DFT results

When an Inᵢ center in In₁₇Mo₄S₃₂ (R3m) is calculated with DFT (r2SCAN), the binding energy of one added In atom is 0.08 eV, the volume that one added In atom takes up is 31.6 Å³ and the change of the cell's net moment with one In atom added is -1 μB.